compound, symmetry, system, functional, EA [eV]
AgVF6 (silver vanadium fluoride), C2/m, "(100) facet, 3.9 Å thick film", DFT-PBEsol, 6.4